Ba₂LaSbO₆ in C2/m, monoclinic | r²SCAN | occupation n_5s per Sb atom 0.7 | VBM-referenced center of mass of the occupied Sb 5s partial DOS -6.77 eV | occupation n_5p per Sb atom 1.1 | VBM-referenced center of mass of the occupied Sb 5p partial DOS -3.62 eV | occupation n_2p per O atom 5.1 | VBM-referenced center of mass of the occupied O 2p partial DOS -1.41 eV
Ca₂MnTa₂O₈ in C2/c, monoclinic | r2SCAN+U | hole effective mass m_h* normal to the (001) plane 4.2 m_0 | effective mass of holes in the a direction 48 m_0
LaSeF in P63/mmc | r²SCAN | formation energy per atom -3.35 eV/atom
KNF₆ in R3̄m, rhombohedral | r2SCAN + spin-orbit coupling | band gap E_g including spin-orbit coupling (r2SCAN) 2.38 eV
NpPd₂Au₃ in Imm2, orthorhombic, 237Np nuclear gamma resonance (NGR) spectrum | r²SCAN | Np Mössbauer shift δ (w.r.t. NpAl₂) 18 mm/s
Ba4GaBi4 in P42/nmc | r2SCAN+rVV10 | Bi 6s-band center vs. E_F (occupied states) -9.88 eV | occupation n_6p per Bi atom 4.4 | Bi 6p-band center vs. E_F (occupied states) -1.09 eV
HgCoF₂ in R3̄m, rhombohedral | r2SCAN+U+rVV10 | V/N 17.5 Å³ per atom
YAg(CO₃)₂ in C2/c, monoclinic | HSE | calculated smallest direct gap 4.97 eV | calculated E_g (with SOC) 4.92 eV
C₁₉H₁₅OP in P1̄, triclinic | r2SCAN+rVV10 | average Bader volume of C 11.4 Å^3 | average Bader volume of H 6.6 Å^3 | average Bader volume of P 17.3 Å^3 | average Bader volume of O 18.0 Å^3
Fr₂NaVF₆ in C2/m, monoclinic | r2SCAN+U | ΔE_hull 0.0 meV atom⁻¹ | crystal density 5.86 g/cm³ | formation energy with SOC -3.141 eV/atom
Na₂InAsTe₄ in P2/m, monoclinic | r2SCAN + spin-orbit coupling | valence-band spin splitting 0.00 meV | valence-band spin-splitting constant 0.00 eV Å | SOC-induced conduction-band spin splitting 0.00 meV | conduction-band spin-splitting coefficient α 0.00 eV Å
Rb₂WCl₂F₄ in C2/m, monoclinic | r2SCAN+U | occupation n_4p per Rb atom 6.0 | VBM-referenced center of mass of the occupied Rb 4p partial DOS -9.77 eV | occupation n_5d per W atom 3.4 | VBM-referenced center of mass of the occupied W 5d partial DOS -3.70 eV | occupation n_3p per Cl atom 5.6 | VBM-referenced center of mass of the occupied Cl 3p partial DOS -2.66 eV
Fe₂Pd₈Pt in Immm, orthorhombic | r²SCAN | electronic DOS at the Fermi energy 0.53 per eV per atom
Cu₅Mg₄Te₃O₁₈ in C2/c, monoclinic | r2SCAN+U | average Bader volume of Cu 9.4 Å^3 | average Bader volume of Mg 5.0 Å^3 | average Bader volume of Te 8.5 Å^3 | average Bader volume of O 13.4 Å^3
CaRh₃Ga₂ in P6/mmm, hexagonal | r²SCAN | resistivity–mean free path product along the worst axis 23.1 ×10⁻¹⁶ Ω m²
C₇H₈ClN₃O₄S₂ in P2₁, monoclinic | r2SCAN+rVV10 | average Bader volume of C 10.2 Å^3 | average Bader volume of H 4.4 Å^3 | average Bader volume of O 18.1 Å^3 | average Bader volume of N 14.7 Å^3 | average Bader volume of S 5.6 Å^3 | average Bader volume of Cl 30.5 Å^3
Hf₂MoCo in Fm3̄m, cubic | r²SCAN | V/N 16.9 Å³ per atom
Mn(SO₄)F in C2/c, monoclinic | r2SCAN+U | largest sphere-integrated spin magnetic moment 3.36 μ_B | energy by which the best altermagnetic configuration is favored over the best non-altermagnetic one -16 meV per magnetic atom
LaNi₂Si in Cmcm, orthorhombic | r²SCAN | Bader partial charge averaged over La sites 1.46 e | Bader partial charge averaged over Ni sites -0.67 e | Bader partial charge averaged over Si sites -0.13 e
Sc3IBr7 in Cm | r2SCAN+rVV10 | magnetic moment per atom 0.09 μB/atom
SrCa₂Br₆ in C2/m, monoclinic | r2SCAN+rVV10 shifted to the HSE06 gap | optical absorption edge at 1 μm⁻¹ (direct transitions only) 5.93 eV | calculated absorption edge offset above E_g 0.28 eV | optical absorption edge at 10 μm⁻¹ (direct transitions only) 6.27 eV | linear absorption coefficient (direct transitions, 589 nm) 0.00 per μm | limiting efficiency of a 0.5-micrometre-thick solar cell based on the direct absorption spectrum 0.0 %
CaMgAg₄Ga₂ in R3̄m, rhombohedral | r²SCAN | real relative permittivity (n² − k²) at 633 nm -14 | imaginary permittivity ε″ at 633 nm 14
CaMg9Zn2 in I41/amd | r²SCAN | average Bader volume of Ca 18.4 Å^3 | average Bader volume of Mg 13.9 Å^3 | average Bader volume of Zn 55.9 Å^3
LaMnSe₃ in Pnma, orthorhombic | r²SCAN | 5d-projected local density of states at the Fermi level per eV per lanthanum atom 0.12 | 4f-projected local density of states at the Fermi level per eV per lanthanum atom 0.041 | 3d-projected local density of states at the Fermi level per eV per manganese atom 0.33 | 4p-projected local density of states at the Fermi level per eV per selenium atom 0.33